Computed values

| Crystal | Symmetry | System | Theory | Remark | Theoretical band-gap energy [eV] | expt. |
|---|---|---|---|---|---|---|
| cubic YAuCuIn(110) surface | F4̄3m | 4.8 Å thick | HSE06 hybrid DFT | - | 0.00 | - |
| KPtF₆ (potassium hexafluoroplatinate(V)) | - | thin (112̄0)-oriented layer, around 7 angstroms thick, outermost fluorine swapped out for hydrogen | HSE06 hybrid DFT | - | 0.00 | - |
| orthorhombic InAlGa₂SbAs₃ | Pmm2 | - | mBEEF | - | 0.46 | - |
| orthorhombic NbIr(001) surface | Pmma | 14.5 Å thick | HISS | - | 0.00 | bulk NbIr (phase not stated): band gap = 0 eV (a metal, no gap) |
| orthorhombic BiSF | Pnma | 2D slab, layer count 3 | HSE06+D3(BJ) | - | 2.69 | - |
| orthorhombic Cs₂MgCdSbAs | I2₁2₁2₁ | - | HSE06 hybrid DFT | - | 1.01 | - |
| Pd3PtGe2 | C2/c | (001) surface, 7.6 Å film | HSE06 hybrid DFT | - | 0.00 | - |
| monoclinic Rh₄NiZn(010) surface | C2/m | 3.9 Å thick | r²SCAN+rVV10 | - | 0.00 | - |
| cubic Cs₂KNiF₆(110) surface | Fm3̄m | 12.5 Å thick | WC | - | 0.00 | - |
| tetragonal Cu₃InSe₄(100) surface | I4̄2m | 5.6 Å thick | HISS | - | 1.54 | - |
| monoclinic CdSbO₂Cl(010) surface | P2₁/m | 12.0 Å thick | HSE06 hybrid DFT | - | 3.50 | - |
| MgYAuCu | - | thin (110)-oriented layer, around 7 angstroms thick, outermost gold swapped out for palladium | DFT (PBEsol) | - | 0.00 | - |
| monoclinic LaRuSn(001) surface | C2/m | 14.9 Å thick | HSE06 hybrid DFT | - | 0.00 | - |
| Pt3In | I4/mmm | (100) surface, 4.1 Å film | MS-B86bl | - | 0.00 | bulk Pt3In (Cu3Au type, Pm-3m): band gap = 0 eV (a metal, no gap) |
| Rh₅CoAl₄ | - | thin (110)-oriented layer, ≈8-Å-thick layer | HSE06 hybrid DFT | - | 0.00 | - |
| V3W3N4 | P4mm | (110) surface, 4.1 Å film | HSE06 hybrid DFT | - | 0.00 | - |
| tetragonal RhCo₈ | I4/mmm | - | DFT (PBEsol) | - | 0.00 | - |
| Hf4Te7S | P3m1 | - | HISS | doubtful | 0.31 | - |
| tetragonal CrPdAg₂ | P4/mmm | - | DFT-LDA | - | 0.00 | - |
| trigonal SrAg₂SeTe | P3m1 | - | HSE06 hybrid DFT | - | 1.21 | - |
| monoclinic Sr₃PbCu₂O₆ | C2 | - | HSE12 | doubtful: the cells may be in different spin or electronic states, so their differences needn't come from the stated change | 2.75 | - |
| tetragonal CaLa₂Zn(110) surface | P4mm | 5.2 Å thick | HSE06 hybrid DFT | - | 0.00 | - |
| tetragonal Ag₃CuAl₂(110) surface | P4mm | 6.4 Å thick | HSE06 hybrid DFT | - | 0.00 | - |
| BaBi2F12 | P-1 | - | r²SCAN+D3(BJ) | - | 3.48 | - |